DFT results

crystal; space group; system; theory; remark; result
TiSi2; No. 70; randomly distributed H interstitials, concentration of 2.9 per 100 host sites, no thermal vibrations, isotropic average; PBEsol + Kubo-Greenwood; "not checked against measurements; the extrapolation to zero broadening is over 20% unsure; may be somewhat high, as the method gives the perfect crystal a resistivity too"; "residual resistivity ρ_0 4.2 uOhm cm; residual resistivity per unit defect concentration 1.5 μΩ cm per % of sites"
wz-GaN:Mg,Ta with 8.33% Mg and 4.17% Ta as percentages of all cation sites; -; fully relaxed, single Ga42Mg4Ta2N48 SQS; r2SCAN+rVV10; -; "mean in-plane Born effective charge of N (plane normal to c) -2.63 e; mean Born effective charge of nitrogen parallel to the c axis -2.78 e"
GaN; -; W(i) defect, spin magnetic moments of 1 and 2 μB in charge states +3 and +2, respectively, metastable in charge state +2; HSE06; such barriers missed their lab check, and real ones can be far lower; "Marcus barrier for electron capture in charge state +3 0.08 eV; Marcus activation energy for hole capture by the defect in charge state +2 0.82 eV"
clean Ru(0001); -; "surface Ru atom (bonded to 9 Ru, and to S of the adsorbate; 0.1 Å above the adsorbate-free surface's top heavy atom; one of 3 alike) beside adsorbed atomic S, adsorbate coverage of 0.99 per nm²"; PBEsol ΔSCF on r2SCAN+rVV10 geometries; -; "Ru 3d5/2 BE (vs. E_F, one-point calibration to experiment) 279.74 eV; Ru 3d5/2 BE shift from the substrate signal -0.25 eV"
the aqueous reaction H3PO4 + H6O5Si3 (SMILES O[Si]1(O)O[SiH2]O[SiH2]O1) → Si(OH)2(OP(O)(OH)2)(OSiH2OSiH2OH); -; undissociated molecules at 1 mol/L in pure water, no explicit solvent; PBE0-D3(BJ)/SMD//B3LYP-D4; checked against only a few measurements; reaction Gibbs energy Δ_rG at 25 °C 8.9 kJ mol⁻¹
InGaZnO4 quenched into the amorphous state at 3 K ps⁻¹; -; "O atom (bonded to 1 In, 1 Ga and 2 Zn; to 1 In, 2 Ga and 1 Zn without the defect; 3.66 Å from the defect) at interstitial H (charge -1; as a hydroxyl; nearest metals Ga at 2.4 Å, In at 2.5 Å, Zn at 2.6 Å, In at 2.6 Å and Ga at 3.5 Å)"; LAK on r2SCAN geometries; "such values missed their lab check; a learned potential made the glass; metals trap two of the electrons, and in HSE06 such forms are almost never as stable as charge +1; includes a lasting rearrangement of the glass"; ¹⁷O quadrupolar coupling constant C_Q -3.72 MHz
MgO; -; Au(Mg) defect; DD-RSH-CAM; "spin-orbit coupling matters here, and is left out; less sure for a partly filled d or f shell; a charge may not be stable; the host's gap may be too wide; this method missed its lab check"; "trap level E_t − E_v (2-/3-) 8.40 eV; trap depth E_c − E_t (2-/3-) 0.13 eV"
hydrogen-passivated Si(100)-2×1 surface with one hydrogen atom on each dimer atom; -; etch step (*Si)2(*SiH)SiBr + HBr(g) → (*Si)2SiBr2 + *SiH2 (HBr breaking the Si-Si dimer bond), 1.18 nm² supercell; r2SCAN+rVV10; -; "newly formed Si–Br bond distance in the product state 2.24 Å; newly formed Si–H bond distance in the product state 1.48 Å"